We ran PBEsol on calcium- and hafnium-codoped wurtzite AlN, with 16.7% and 16.7% of cation sites occupied, respectively (film orientation (0001), -2% biaxial strain, single quasi-random Al32Ca8Hf8N48 supercell, lowest unconstrained path located for switching 48 formula units) (remark: not checked against measurements) and found that its switching barrier E_b is 38.2 meV per formula unit. When the reaction Co(iPr-dad)2* → Co(CH3CH(CH3)NCHCNCH(CH3)CH3)(iPr-dad)* + H* on Si-terminated CoSi2(111) precovered with 16.1 Si per nm² (1.49 nm² cell, iPr-dad: 1,4-diisopropyl-1,4-diazabutadiene) is calculated with harmonic transition-state theory on rev-vdW-DF2 (remark: this method missed its lab check on clean surfaces' barriers; the barrier may be too high, as the path starts above the reactants' lowest state; may be too fast, as any rise to the separated fragments isn't counted), the decadic logarithm of the forward rate coefficient in s⁻¹ at 200 °C is 3.3, the decadic logarithm of the forward rate coefficient in s⁻¹ at 300 °C is 4.9, the decadic logarithm of the forward rate coefficient in s⁻¹ at 400 °C is 6.1 and the log10 of the probability of reaction per surface impingement from the gas at 300 °C is -2.2.